Calculated properties

## ordered Si1.5Ge0.5C (space group P3m1, #156)
RPBE results
near-Fermi-level density of states (DOS, window half-width ≈ 0.2 eV): 0.248 states/eV per atom

## In (space group Pm-3m, #221)
PBE results
near-Fermi-level density of states (DOS, window half-width ≈ 0.2 eV): 0.560 states/eV per atom
average Fermi velocity: 13.10 10⁵ m/s

## γ-Fe
PBEsol results
remark: not the ground state
near-Fermi-level density of states (DOS, window half-width ≈ 0.2 eV): 1.638 states/eV per atom
average Fermi velocity: 3.706 10⁵ m/s
largest local magnetic moment (spin contribution): 0.000 Bohr magnetons
measured: ordered moment = 0.7 μB (fcc, for Fe, metastable fcc phase)

## Al2Ni3Ti3 (space group Pm, #6), (001)-plane biaxial strain: +2%
LDA results
near-Fermi-level density of states (DOS, window half-width ≈ 0.2 eV): 0.944 states/eV per atom

## ordered W0.5Mo0.5Si2 (space group C2/m, #12), (001)-plane biaxial strain: -4.5%
PBEsol results
near-Fermi-level density of states (DOS, window half-width ≈ 0.2 eV): 0.111 states/eV per atom
strain energy E_s: 99.58 meV atom⁻¹
mean in-plane stress σ_∥ (positive = tensile): -28.22 GPa

## AsBiGeHg (space group R3m, #160)
LDA results
near-Fermi-level density of states (DOS, window half-width ≈ 0.2 eV): 0.573 states/eV per atom
average Fermi velocity: 3.450 10⁵ m/s

## AlCNb2 MAX phase
PBEsol results
near-Fermi-level density of states (DOS, window half-width ≈ 0.2 eV): 0.404 states/eV per atom

## CuFeY (space group Imma, #74), (001)-plane biaxial strain: +2%
PBEsol results
near-Fermi-level density of states (DOS, window half-width ≈ 0.2 eV): 1.295 states/eV per atom
spin polarisation in the vicinity of the Fermi level: -53.01 %
largest local magnetic moment (spin contribution): 1.865 Bohr magnetons

## LiMg2Zn (space group Fm-3m, #225), at the lattice parameters of LiMg2Hg
PBE+D3(BJ) results
near-Fermi-level density of states (DOS, window half-width ≈ 0.2 eV): 0.260 states/eV per atom
average Fermi velocity: 10.90 10⁵ m/s

## AsSiZr2 (space group Pmn2_1, #31)
LDA results
near-Fermi-level density of states (DOS, window half-width ≈ 0.2 eV): 0.431 states/eV per atom

## ordered W0.5Mo0.5Ge0.5Si1.5 (space group P4mm, #99), (001)-plane biaxial strain: -2%
r2SCAN results
near-Fermi-level density of states (DOS, window half-width ≈ 0.2 eV): 0.101 states/eV per atom
strain energy E_s: 17.93 meV atom⁻¹
mean in-plane stress σ_∥ (positive = tensile): -10.66 GPa

## HfN (space group F-43m)
PBE results
near-Fermi-level density of states (DOS, window half-width ≈ 0.2 eV): 0.327 states/eV per atom
average Fermi velocity: 7.348 10⁵ m/s
ΔE relative to P63/mmc: 234.0 meV atom⁻¹